Formula, System, Theory, Remark, Result
bare (0001) surface of α-Al2O3, "C atom (bonded to 2 H, O and C; one of 4 alike) of intact adsorbed Si(OEt)4, adsorption density 0.73 nm⁻²", PBEsol ΔSCF on r2SCAN+rVV10 geometries, "its lab check passed, but had no case like this", carbon 1s ionisation energy referred to the adsorbate-free surface's vacuum level after calibration against a single measured line 292.05 eV
dried a-SiO2 slab with a free OH coverage of 1.4 nm⁻² and strained Si exposed at the surface, "C atom (bonded to 2 H and 2 C; C-C 1.52 Å) of intact adsorbed BuPO3H2, adsorption density 0.69 nm⁻²", r2SCAN ΔSCF on r2SCAN+rVV10 geometries, "its lab check passed, but had no case like this; one small patch, and a learned potential made the glass; the surface is metastable, as it has a lower form; at best metastable, as a reacted form is lower", carbon 1s ionisation energy referred to the adsorbate-free surface's vacuum level after calibration against a single measured line 291.17 eV
bare Ru(0001), "C atom (in C3H7Cl2Si; bonded to 2 H and 2 C) of reacted Si(nPr)Cl3 (split into C3H7Cl2Si (on Ru) and Cl (on Ru)), coverage 0.99 per nm²", r2SCAN ΔSCF on r2SCAN+rVV10 geometries, "its lab check passed, but had no case like this; other products may be lower", binding energy E_b of the carbon 1s level with respect to the Fermi energy after calibration to one experimental line 284.51 eV
bare Al(111), "C atom (in CF; bonded to F, and to 3 Al of the surface) of reacted CF2 (split into CF (on Al) and F (on Al)), coverage 0.91 per nm²", r2SCAN ΔSCF on r2SCAN+rVV10 geometries, "its lab check passed, but had no case like this; other products may be lower", binding energy E_b of the carbon 1s level with respect to the Fermi energy after calibration to one experimental line 283.58 eV
hydroxyl-covered monoclinic HfO2(-111) with OH densities of 2.3 nm⁻² (terminal) and 2.3 nm⁻² (bridging), "C atom (in C13H17Hf; bonded to H, 2 C and Hf; one of 8 alike) of the adsorbed product of the step O-H* + Hf(MeCp)2Me(OMe) → O-Hf(MeCp)2Me* + MeOH, adsorption density 0.76 nm⁻²", PBEsol ΔSCF on r2SCAN+rVV10 geometries, "its lab check passed, but had no case like this; the product may have lower forms", carbon 1s ionisation energy referred to the adsorbate-free surface's vacuum level after calibration against a single measured line 289.54 eV
"Si(100)-(2×1), with one H on each dimer atom", "C atom (in CH3; bonded to 3 H, and to Si of the surface) of reacted GaMe3 (split into C2H6Ga (on Si) and CH3 (on Si)), coverage 0.85 per nm²", PBEsol ΔSCF on r2SCAN+rVV10 geometries, "its lab check passed, but had no case like this; other products may be lower", carbon 1s ionisation energy referred to the adsorbate-free surface's vacuum level after calibration against a single measured line 289.06 eV
"Ir(111), with a quarter layer of O in fcc hollows (2×2)", "C atom (in C6H15O3Si; bonded to 3 H and C; 5.3 Å above the adsorbate-free surface's top heavy atom; one of 2 alike) of reacted Si(OEt)4 (split into C6H15O3Si (on Ir and O) and C2H5O (on Ir)), coverage 0.98 per nm²", r2SCAN ΔSCF on r2SCAN+rVV10 geometries, "its lab check passed, but had no case like this; other products may be lower; the hole is probably overscreened in this small cell; a charge-transfer final state, so the main line may lie higher", binding energy E_b of the carbon 1s level with respect to the Fermi energy after calibration to one experimental line 285.38 eV
Mo(110)-(2×1) with 0.5 ML of O in threefold hollow sites, "C atom (bonded to H and 2 C; C-C 1.39 to 1.46 Å) of intact adsorbed MgCp2, adsorption density 0.89 nm⁻²", RPBE ΔSCF on r2SCAN+rVV10 geometries, "its lab check passed, but had no case like this; partly dissociated, with a bond stretched by over 18%", binding energy E_b of the carbon 1s level with respect to the Fermi energy after calibration to one experimental line 283.93 eV